First-principles data

At the r2SCAN+rVV10 level, C15H13Cl3N4O3S (P-1) shows a principal EFG component Vzz at the S site of -21.8 ×10²¹ V/m², an EFG asymmetry (S) of 0.76, a S quadrupolar coupling magnitude of 36.5 MHz and a frequency of the uppermost S NQR line of 19.9 MHz.
At the r2SCAN level, YRuAl (Pnma) shows a principal EFG component Vzz at the Y site of 2.83 ×10²¹ V/m², an EFG asymmetry (Y) of 0.69, a principal EFG component Vzz at the Ru site of -5.40 ×10²¹ V/m², an EFG asymmetry (Ru) of 0.38, a Ru quadrupolar coupling magnitude of 60.1 MHz and a frequency of the uppermost Ru NQR line of 17.6 MHz.
According to r2SCAN, K3Li2Ba3Al4O2(BO3)6F (P-62c) has a principal EFG component Vzz at the K site of 1.71 ×10²¹ V/m², an EFG asymmetry (K) of 0.92, a K quadrupolar coupling magnitude of 2.49 MHz, a frequency of the uppermost K NQR line of 1.41 MHz, a principal EFG component Vzz at the Li site of 0.048 ×10²¹ V/m² and an EFG asymmetry (Li) of 0.00.
According to r2SCAN, CaPdGa (Pbcm) has a principal EFG component Vzz at the Ca site of -2.15 ×10²¹ V/m², an EFG asymmetry (Ca) of 0.57, a Ca quadrupolar coupling magnitude of 2.12 MHz, a frequency of the uppermost Ca NQR line of 0.439 MHz, a principal EFG component Vzz at the Pd site of 9.34 ×10²¹ V/m² and an EFG asymmetry (Pd) of 0.23.